Calculated properties

LaYPS (R3m) | SCAN | density of states within about 0.2 eV of the Fermi level: 0.336 states/eV per atom | mean Fermi velocity: 6.993 10⁵ m/s
Cu1 Ni4 Zr1 (No. 216) | DFT (PBEsol) | Drude plasma energy (mean over directions): 3.702 eV | resistivity times mean free path, ρλ (mean over directions): 11.88 10⁻¹⁶ Ω m² | Poisson's ratio (Hill average): 0.296 | longitudinal speed of sound in a polycrystal: 6.071 km/s | transverse speed of sound in a polycrystal: 3.267 km/s | elastic Debye temperature: 471.9 K
AlSi5Mo2Ru4 (I4/mmm) | hybrid DFT (HSE06) | theoretical band gap: 0.00 eV
Ni1 O3 Zr1 (No. 148), biaxial ε∥ = +1%, (101̄0) plane | DFT (LDA) | magnetic moment: 0.40 μB/atom
Ca1 Mg2 Pt3 (No. 123) | r2SCAN+SOC | formation energy: -0.82 eV/atom
Co1 W1 (No. 51) | HISS | density of states within about 0.4 eV of the Fermi level: 0.580 states/eV per atom | highest zone-centre vibration of the computed cell: 272.3 cm⁻¹
CaLaPt2As2 (P-3m1) | DFT (r2SCAN) | density: 9.051 g/cm³ | mean distance to the nearest neighbour: 2.722 Å | lattice constant a: 4.289 Å | lattice constant c: 8.281 Å | mean distance from the Pt site to its 3 nearest neighbours: 2.477 Å
As4 Ga1 N1 Sb4 (No. 82) | DFT (r2SCAN) (remark: without LO-TO splitting) | highest zone-center phonon: 384 cm-1
ordered In₀.₅Ga₀.₅P₀.₅As₀.₅ (No. 160) | DFT (PBEsol) | lowest optical phonon at the zone centre (negative if imaginary): 40.52 cm⁻¹
Al2 As3 In4 Sb3 (No. 156) | optB86b-vdW (remark: doubtful: it includes the strain energy of another functional's geometry) | formation energy: -0.13 eV/atom
Ba1 O6 P1 V1 (No. 149) | GW (G0W0@r2SCAN) | theoretical smallest direct gap: 3.220 eV
lime (CaO), shear strain of +1.8% between the [110] and [001] directions | rigid-ion Morse (force field) | energy relative to the unstrained cell: 0.627 meV/atom | shear stress: 0.821 GPa
wurtzite AlN (P63mc) | hybrid DFT (HSE06) | theoretical band gap: 5.62 eV [experimental value: band gap = 6.28 eV (wurtzite, 300 K)]
Ge2 P3 Si1 (No. 2) | rVV10 | bulk modulus: 41 GPa
Cd1 P2 Pb1 (No. 122), in the unit cell of CdGeP₂ | PBEsol+D3 (remark: doubtful: the gap is so narrow that the bands may be crossed or inverted) | theoretical band gap: 0.07 eV
Rb2NaInBr4 (P2/m) | rMS-RPBEl | formation energy: -1.42 eV/atom
Ruddlesden-Popper Sr₂MnO₄, biaxial ε∥ = +1.2%, (100) plane | DFT (r2SCAN) (remark: not the ground state; without LO-TO splitting) | highest zone-center phonon: 525 cm-1
ordered KAl₀.₅In₀.₅O₂ (No. 10) | DFT (LDA) | theoretical band gap: 2.71 eV
La2 P2 Pd1 Pt1 (No. 187), biaxial ε∥ = -1%, (0001) plane | DFT (r2SCAN) | strain normal to the (0001) plane: 0.917 %
Hg1 Pb2 S5 Sn2 (No. 8), biaxial ε∥ = +1.5%, (010) plane | MACE-MPA-0 (machine-learned potential) | lowest optical phonon at the zone centre (negative if imaginary): 23.28 cm⁻¹
Ba2BiNbO6 (C2/m) | DFT (LDA) | formation energy: -2.90 eV/atom
Hg1 Na2 S4 Si1 (No. 121) | hybrid DFT (HSE06) | theoretical smallest direct gap: 2.812 eV | hole mass (harmonic mean over directions): 1.309 m_e
Cu1 La1 Ni1 Zn1 (No. 160) | DFT (r2SCAN) | density of states within about 0.2 eV of the Fermi level: 0.700 states/eV per atom | mean Fermi velocity: 4.187 10⁵ m/s | Drude plasma energy (mean over directions): 4.609 eV | Drude plasma energy (in the basal plane): 5.123 eV | Drude plasma energy (along c): 3.351 eV | resistivity times mean free path, ρλ (mean over directions): 11.46 10⁻¹⁶ Ω m²
Sr3La4O9 (R3) | DFT (r2SCAN) | mean electronic relative permittivity: 3.791 | long-wavelength refractive index (mean over directions): 1.947 | birefringence (extraordinary less ordinary index): -0.011